Y3Ir7Ni2 [C2/m], neutral iridium monovacancy (VIr) (7-fold site), 36-atom cell by vdW-DF3-opt2 → electronic DOS in a window of about ±0.4 eV centered on the Fermi energy 0.816 states/eV per atom
ordered AlAs0.2Sb0.8 [Imm2] by HSE06 hybrid DFT → calculated smallest direct gap 1.575 eV
RhPd2In6 [P-3m1], (11-20) surface plane, 4.5 Å film by r2SCAN meta-GGA → calculated band-gap energy 0.00 eV
Nb2WSe2Te4 [P3m1] by TM → electronic DOS in a window of about ±0.4 eV centered on the Fermi energy 0.626 states/eV per atom
MgZrNi2 [Fm-3m] by HSE06 hybrid DFT (remark: doubtful: it includes the strain energy of another functional's geometry) → formation enthalpy -0.33 eV/atom
CaZrO3 [R3c] by HSE06 hybrid DFT → calculated band-gap energy 6.06 eV
Y2Fe2CSi2 [C2/m] by DFT (PBEsol) → electronic DOS in a window of about ±0.4 eV centered on the Fermi energy 0.483 states/eV per atom, isotropic shear modulus μ (Hill approximation) 87.21 GPa, polycrystalline Young's modulus (Hill) 216.3 GPa, Voigt-Reuss-Hill Poisson ratio ν_VRH 0.240, longitudinal wave velocity of the polycrystalline aggregate 6.700 km s⁻¹, transverse sound velocity vt of the polycrystalline aggregate 3.918 km s⁻¹
MgZr2Rh [P4mm], (110) surface, 9.1 Å film by WC (remark: doubtful: it includes the strain energy of another functional's geometry) → γ_surf 1.78 J/m²
Mg5Pt2 [C2/c] by SevenNet-l3i5 (machine-learned potential) → V/N 19.6 Å³ per atom
Ba6O5F [C2/m], (010) surface, 17.4 Å film by r2SCAN+D3(BJ) → electronic DOS in a window of about ±0.2 eV centered on the Fermi energy 0.279 states/eV per atom
YTaN2 [P63/mmc] by DFT (PBEsol) → formation enthalpy -1.63 eV/atom
PtPdS4 [P21/c], iodine-for-sulfur substitution (IS) (next to 2 Pd and 1 S), 6.25% I by r2SCAN+rVV10 → cell length a 8.195 Å, length of lattice vector b 5.446 Å, c-axis length 5.564 Å, average distance from the impurity site to the 3 nearest atoms 2.704 Å, relative change in volume per atom 5.643 %